Simulation summary

We ran rev-vdW-DF2//r2SCAN+rVV10 on a neutral C atom on Si's site in clean Si(001)-2×1, strained by −3.0% in its plane (cell area 2.22 nm²) (remark: r2SCAN+rVV10 missed its lab check; includes a rearrangement of the surface) and found that its segregation energy from the ninth atomic layer to the third atomic layer (under a dimer row) (negative if favourable) is -0.64 eV.
We ran transition-state theory on optB88-vdW//r2SCAN+rVV10 on the reaction O-H* + MoCl5 → O-MoCl4* + HCl at a full inhibitor layer of aniline (bound by aniline + OH* → C6H6N* + H2O; 2.7 per nm²) on amorphous MoO3 with 4.1 OH/nm² (model of the native oxide on Mo) (1.46 nm² periodic slab, gas held at 10 Pa) (remark: not checked against measurements; a higher saddle may lie on the way; a structure isn't fully relaxed; from a constrained structure, not a true saddle; one patch of a glass that a learned potential made; with estimated vibrations) and found that its Arrhenius activation energy of the surface reaction starting from the adsorbed state at 400 °C is 0.66 eV, its common logarithm of the forward reaction rate coefficient (per second, from the adsorbed state) at 400 °C is 8.3, its log10 of the reverse rate constant in s⁻¹ at 400 °C is 9.0 and its log10 of the reactive uptake coefficient at 400 °C is -0.4.
When an O atom (bonded to 1 In and 3 Zn; 3.09 Å from the defect) at an O vacancy holding two H (charge 0; as two H on metals; the missing O was bonded to 1 Ga and 2 Zn; nearest metals Zn at 1.7 Å, Ga at 2.2 Å, Zn at 2.6 Å, Zn at 3.3 Å and Ga at 3.7 Å) in a-InGaZnO4 (low density, 5.53 g/cc) is calculated with r2SCAN meta-GGA (remark: not checked against measurements; a learned potential made the glass; includes a lasting rearrangement of the glass; with the core hole its sign may differ), the initial-state contribution to the O 1s binding energy shift from the average over O atoms in the defect-free film is 0.20 eV and the initial-state contribution to the O 1s binding energy shift, referenced to the same atom with no defect present is 0.08 eV.
When Sr5Ti4O13 in the Ruddlesden-Popper structure ((001) film at -1% biaxial strain, space group Ccce, the ideal Ruddlesden-Popper cell's axes a ≤ b) is calculated with GGA-PBEsol (remark: the same calculation in r2SCAN+rVV10 missed its lab check; r2SCAN+rVV10 missed a lab check of how strain shifts anatase's soft mode), the soft phonon frequency for polarization along a is 90 cm^-1, the soft-mode frequency along the b axis is 90 cm^-1, the polar soft-mode frequency ω_SM along c is 177 cm^-1, the soft-mode share of the a-axis lattice permittivity is 0.24, the soft-mode dielectric strength normalised to the sum over all polar phonons (E ∥ b) is 0.24 and the proportion of the ionic dielectric response along c arising from the soft phonon is 0.38.
We ran scalar-relativistic r2SCAN on the tellurium–platinum neutral-atom pair in isolation (b = 0 trajectory on the lowest electronic state found, as a function of relative translational energy) (remark: not checked against measurements) and found that its r_min(E = 300 eV) is 1.018 Å, its r_min(E = 1000 eV) is 0.765 Å and its r_min(E = 3000 eV) is 0.563 Å.
When gaseous Si(tBu)Cl3 (name: (tert-butyl)trichlorosilane) is calculated with ωB97M-V without VV10//ωB97X-D3(BJ), the net dipole moment is 2.19 D.
When the boron–zirconium neutral-atom pair in isolation (pair energy minus the sum of the isolated-atom energies, lowest state found) is calculated with scalar-relativistic PBE0 (remark: not checked against measurements), the interaction energy at a separation of 0.4 Å is 847.9 eV, the interaction energy at a separation of 0.45 Å is 613.8 eV, the interaction energy at a separation of 0.5 Å is 455.1 eV, the interaction energy at a separation of 0.6 Å is 265.5 eV, the interaction energy at a separation of 0.7 Å is 161.5 eV and the interaction energy at a separation of 0.8 Å is 98.10 eV.
We ran HSE06 hybrid DFT on substitutional Sc on the W site in freestanding 2H-WSe2 monolayer (remark: such sites, shapes and spins missed their lab check) and found that its net spin magnetic moment (q = -2) is 1 μ_B, its nearest-neighbor Sc–Se distance in charge state -2 is 2.59 Å and its Bader charge of the Sc atom in charge state -2 is 1.65 e.